Calculated properties

According to PBEsol, Ga4Al3N7 in R3m has a formation energy of -0.95 eV/atom.

At the LDA level, W2TaMo3 in P2/m, monoclinic shows a formation energy of -0.07 eV/atom.

At the vdW-DF3-opt2 level, PbZn3SSe3 in Pmm2, orthorhombic shows a formation energy of -0.56 eV/atom.

According to RPA@r2SCAN, AlGe3C3N in Pm, monoclinic has a formation energy of -0.08 eV/atom.

At the PBEsol level, BaSrPtCl in P21/m shows a formation energy of -1.38 eV/atom.

According to vdW-DF3-opt1, YPd4Ag in F-43m, cubic has a formation energy of -0.55 eV/atom.

According to PET-MAD-S 1.6 (machine-learned potential), ordered Ga0.25Al0.75P0.5Sb0.5 in R3m, rhombohedral has a formation energy of -0.36 eV/atom.

At the PBEsol level, ordered GdCoSi1.5Ge1.5 in C2, monoclinic shows a formation energy of -0.69 eV/atom.

According to optPBE-vdW, SiC in P-4m2, tetragonal has a formation energy of 0.56 eV/atom. In the lab, SiC (β, cubic, F-43m) shows a formation enthalpy of -65.3 kJ/mol (298 K).

At the rVV10 level, Ga2InSbTe6 in Cm shows a formation energy of -0.16 eV/atom.

At the PBEsol level, cotunnite-type CdF2 shows a formation energy of -2.13 eV/atom. As measured, CdF2 (C1 (fluorite), Fm-3m) has a formation enthalpy of -700.4 kJ/mol (298.15 K).

At the PBEsol level, Ba2ZnAl7 in P-4m2, tetragonal shows a formation energy of -0.25 eV/atom.

At the PBEsol level, Ta5VCN2 in P3m1, trigonal shows a formation energy of -0.85 eV/atom.

At the r2SCAN+rVV10 level, BaMnSO in P21/m (remark: doubtful: it includes the strain energy of another functional's geometry) shows a formation energy of -2.27 eV/atom.

According to SOGGA11, TaPt2Ni in I4/mmm, tetragonal has a formation energy of -0.74 eV/atom.

At the r²SCAN level, YAuO2 in P63/mmc, hexagonal shows a formation energy of -2.45 eV/atom.

At the SCAN level, Ba3P6N8O6 in P-3, trigonal (remark: doubtful: it includes the strain energy of another functional's geometry) shows a formation energy of -1.89 eV/atom.

According to LDA, TaNi2In in Fm-3m, cubic has a formation energy of -0.22 eV/atom.

At the LAK level, ZnPdNiIn in F-43m shows a formation energy of -0.25 eV/atom.

According to LDA, ordered Ga0.6Al0.4Bi in I-4m2, tetragonal has a formation energy of 0.01 eV/atom.

According to r²SCAN, LaAs2P in Pm, monoclinic has a formation energy of -0.92 eV/atom.

According to RPA@r2SCAN, Ba2AuP in R-3m, rhombohedral has a formation energy of -1.02 eV/atom.

According to LAK, SnNbS3Se in P3m1, trigonal (remark: doubtful: it includes the strain energy of another functional's geometry) has a formation energy of -0.72 eV/atom.

According to r²SCAN, Sr2IrSnN2 in Pmmm has a formation energy of -0.57 eV/atom.